DFT results

[r²SCAN] Sc3AsSe3 (space group I4_132, no. 214): shear modulus = 42 GPa, Young's modulus = 102 GPa
[r²SCAN] KBa6Sr8Gd(O2)16 (space group P1, no. 1): shear modulus = 32 GPa, Young's modulus = 84 GPa
[r2SCAN+rVV10] Rb2TeO2F4 (space group I4/mmm): shear modulus = 8 GPa, Young's modulus = 21 GPa
[r2SCAN+rVV10] Hg5Cd12SnSe6S12 (space group Cm, no. 8): shear modulus = 13 GPa, Young's modulus = 35 GPa
[r2SCAN+U] CuVO4 (space group C2/c, no. 15): shear modulus = 11 GPa, Young's modulus = 26 GPa
[GGA-PBEsol] Hf3Ir2CuInSb2 (space group Imm2): shear modulus = 71 GPa, Young's modulus = 183 GPa
[r²SCAN] LaSiO3F (space group P-62c, no. 190): shear modulus = 46 GPa, Young's modulus = 122 GPa
[r²SCAN] PdInSe2 (space group R-3m): shear modulus = 33 GPa, Young's modulus = 88 GPa
[r²SCAN] Cd4ZnO5 (space group R3m): shear modulus = 17 GPa, Young's modulus = 49 GPa
[r²SCAN] Sc5O2N3 (space group Immm, no. 71): shear modulus = 149 GPa, Young's modulus = 359 GPa
[r²SCAN] ordered Sc0.5Al0.5HfN (space group P6_3/mmc, no. 194): shear modulus = 133 GPa, Young's modulus = 319 GPa
[r²SCAN] RhPtSiAs (space group Pmn2_1, no. 31): shear modulus = 63 GPa, Young's modulus = 169 GPa